Calculated properties

compound & space group & case & method & remark & result \\
\hline
Hf$_{2}$TiSe$_{6}$ & R$\bar{3}$ & under biaxial strain of +1.5% in the (0001) plane & optB88-vdW & - & theoretical band gap 0.17 eV \\
LaSnSbS$_{6}$ & P312 & - & MACE-MPA-0 (machine-learned potential) & without LO-TO splitting & highest zone-center phonon 296 cm-1 \\